DFT results

formula; space group; case; functional; result
(010)-oriented LiMgMnIn12Ga2As16 surface; Fmm2; -; r2SCAN+rVV10; surface energy 0.7 J/m2
Mg3Sc2N4; P-3m1; -; r²SCAN; volume 12 Å³/atom
Ti3B8O6N8; P3; -; r²SCAN; net moment 0.0 μB/atom
(10-13)-oriented Hf2SbN surface; P63/mmc; -; r²SCAN; work function 4.0 eV
Ba3In3SnB4N4; P3m1; -; r²SCAN; energy of formation -1.0 eV/atom
chromium zirconium nitride (CrZr3N6); Cmc21; Va_{N}^{0}; r2SCAN with the RPA's correction; energy of a vacancy of N with the RPA's correction 1.59 eV
Mg20PdZr9O40; C2/m; -; PBE0; net moment 0.0 μB/atom
magnesium indium selenide (Mg3In4Se9); C2; -; HSE; computed least direct gap 2.19 eV
TaNiAs2; Pnma; (001) surface, sites: 1; RPA, on RPBE's structures; adsorption energy of H in the RPA -0.15 eV
Si4Te5Se3; P21/c; -; r²SCAN; net moment 0.0 μB/atom
thorium osmium phosphide (ThOs2P2); P4/nmm; (201) facet; r²SCAN; surface energy 1.6 J/m2
lead vanadium oxide (PbV2O7); Pa-3; -; r2SCAN+U; volume 18 Å³/atom
ZnAl2GeN4; I-42m; -; HSE; "computed least direct gap 4.23 eV; computed band gap with spin-orbit coupling 4.22 eV"
(231)-oriented intermetallic AgAu4 surface; I4/m; -; r²SCAN; surface energy 1.0 J/m2
RbAlGeO4; P31c; (11-20) surface; r²SCAN; surface energy 1.3 J/m2
lutetium yttrium oxide (Lu3YO6); R-3; -; PBE0; "computed least direct gap 6.18 eV; density 8.25 g/cm³; energy above competing phases 45 meV/atom"